DFT results

Q: What does r2SCAN+rVV10 give for D019 Ir3W (face: (0 0 1))?
A: The area-averaged γ of the equilibrium crystal shape (ECS) is 3.59 J/m2, the fractional area of the dominant set of symmetry-equivalent faces on the Wulff polyhedron is 36 %, the flatness of the Wulff polyhedron is 1.05, the elongation of the Wulff polyhedron is 1, the equilibrium crystal shape (ECS) sphericity Ψ is 0.96 and the E_form (5 nm NP) is 0.033 eV per atom.

Q: What does r2SCAN+U give for F6H8Ni12O14Zn in C2/m?
A: The area-averaged γ of the equilibrium crystal shape (ECS) is 0.52 J/m2, the fractional area of the dominant set of symmetry-equivalent faces on the Wulff polyhedron is 33 %, the flatness of the Wulff polyhedron is 1.33 and the equilibrium crystal shape (ECS) sphericity Ψ is 0.77.

Task: estimate the r2SCAN+rVV10 result for CuNi2CoTe8 in P-3m1.
Answer: area-averaged γ of the equilibrium crystal shape (ECS) 0.49 J/m2, fractional area of the dominant set of symmetry-equivalent faces on the Wulff polyhedron 35 %, flatness of the Wulff polyhedron 1.73, elongation of the Wulff polyhedron 1, equilibrium crystal shape (ECS) sphericity Ψ 0.89 and E_form (5 nm NP) -0.068 eV per atom

Q: What does r2SCAN meta-GGA give for CsLa3Ni8Ge8 in P2/c?
A: The area-averaged γ of the equilibrium crystal shape (ECS) is 0.64 J/m2, the fractional area of the dominant set of symmetry-equivalent faces on the Wulff polyhedron is 62 %, the flatness of the Wulff polyhedron is 3.42, the elongation of the Wulff polyhedron is 1.02, the equilibrium crystal shape (ECS) sphericity Ψ is 0.72 and the E_form (5 nm NP) is -0.439 eV per atom.

Task: estimate the r2SCAN+rVV10 result for Bi12O20Zn sillenite (remark: with most of the surface rearranged).
Answer: area-averaged γ of the equilibrium crystal shape (ECS) 0.56 J/m2, flatness of the Wulff polyhedron 1, elongation of the Wulff polyhedron 1, equilibrium crystal shape (ECS) sphericity Ψ 0.98 and E_form (5 nm NP) -1.220 eV per atom

Q: What does r2SCAN meta-GGA give for BaLa2Co5NiSi6 in I-4m2?
A: The area-averaged γ of the equilibrium crystal shape (ECS) is 1.29 J/m2, the fractional area of the dominant set of symmetry-equivalent faces on the Wulff polyhedron is 30 %, the flatness of the Wulff polyhedron is 1.7, the elongation of the Wulff polyhedron is 1 and the E_form (5 nm NP) is -0.401 eV per atom.

Q: What does r2SCAN+rVV10 give for As2Ga3LiTe2 in F-43m?
A: The area-averaged γ of the equilibrium crystal shape (ECS) is 0.47 J/m2, the fractional area of the dominant set of symmetry-equivalent faces on the Wulff polyhedron is 100 %, the flatness of the Wulff polyhedron is 1, the elongation of the Wulff polyhedron is 1, the equilibrium crystal shape (ECS) sphericity Ψ is 0.90 and the E_form (5 nm NP) is -0.383 eV per atom.

Q: What does r2SCAN+rVV10 give for CsIn13Ni15RbSb4 in R3m?
A: The area-averaged γ of the equilibrium crystal shape (ECS) is 0.32 J/m2, the fractional area of the dominant set of symmetry-equivalent faces on the Wulff polyhedron is 81 %, the flatness of the Wulff polyhedron is 7.82, the elongation of the Wulff polyhedron is 1, the equilibrium crystal shape (ECS) sphericity Ψ is 0.50 and the E_form (5 nm NP) is -0.155 eV per atom.

Task: estimate the r2SCAN+rVV10 result for AlCsTa4Te4 in Immm.
Answer: area-averaged γ of the equilibrium crystal shape (ECS) 0.30 J/m2, fractional area of the dominant set of symmetry-equivalent faces on the Wulff polyhedron 59 %, flatness of the Wulff polyhedron 1.04, elongation of the Wulff polyhedron 5.26, equilibrium crystal shape (ECS) sphericity Ψ 0.69 and E_form (5 nm NP) -0.529 eV per atom

Q: What does r2SCAN+rVV10 give for Sc2SnS4 in C2/m?
A: The area-averaged γ of the equilibrium crystal shape (ECS) is 0.40 J/m2, the fractional area of the dominant set of symmetry-equivalent faces on the Wulff polyhedron is 49 %, the flatness of the Wulff polyhedron is 2.43, the elongation of the Wulff polyhedron is 1.05, the equilibrium crystal shape (ECS) sphericity Ψ is 0.77 and the E_form (5 nm NP) is -1.597 eV per atom.

Task: estimate the r2SCAN+rVV10 result for Al4Cu4IPSe6 in F-43m.
Answer: area-averaged γ of the equilibrium crystal shape (ECS) 0.61 J/m2, fractional area of the dominant set of symmetry-equivalent faces on the Wulff polyhedron 91 %, flatness of the Wulff polyhedron 1, elongation of the Wulff polyhedron 1, equilibrium crystal shape (ECS) sphericity Ψ 0.93 and E_form (5 nm NP) -0.533 eV per atom

Q: What does GGA-PBEsol give for KN6PSi2Sr2 in P21/c?
A: The area-averaged γ of the equilibrium crystal shape (ECS) is 0.54 J/m2, the fractional area of the dominant set of symmetry-equivalent faces on the Wulff polyhedron is 75 %, the flatness of the Wulff polyhedron is 5.54, the elongation of the Wulff polyhedron is 1.03, the equilibrium crystal shape (ECS) sphericity Ψ is 0.58 and the E_form (5 nm NP) is -0.999 eV per atom.